With PBE0@PBE, we obtain for an isolated sheet of MoS2 an electron affinity of 3.45 eV.
With DFT (PBE), we obtain for PdNi3Si4 in P2_1/m, no. 11 a θD^el of 482.9 K.
With revPBE, we obtain for NbMn(10-10) in R-3m, no. 166 (6.0 Å thick) (remark: doubtful) an average DOS within approximately ±0.2 eV of the Fermi level of 1.240 states/eV per atom.
With PBE+D3(BJ), we obtain for In2GaSe2S in Cm a lattice constant a of 19.76 Å, a cell parameter along the b axis of 3.884 Å, a c lattice constant of 9.319 Å, a D_calc of 5.076 g/cm3, an avg. NN distance rNN of 2.526 Å and a lattice angle β of the conventional cell of 116.4 deg.